{"formula": "B11 TiAu", "xc": "DFT (r2SCAN)", "Vzz at the Ti nucleus [×10²¹ V/m²]": 2.05, "EFG asymmetry parameter η at the Ti site": 0.00, "Ti quadrupolar coupling constant CQ (absolute value) [MHz]": 12.3, "highest Ti NQR frequency [MHz]": 2.63}
{"formula": "Ba₂ZrSe₄", "sg": "No. 11", "xc": "r²SCAN+rVV10", "splitting of the top two valence bands [eV]": 0.04}
{"formula": "Ni₄Pt₁₅Cu", "sg": "No. 123", "xc": "DFT (r2SCAN)", "average atomic basin volume of nickel from Bader analysis [Å^3]": 9.8, "average atomic basin volume of platinum from Bader analysis [Å^3]": 15.8, "average atomic basin volume of copper from Bader analysis [Å^3]": 9.9}
{"formula": "CsCd(NO2)3", "sg": "R3", "xc": "DFT (r2SCAN)", "effective mass of electrons [m₀]": 20.00}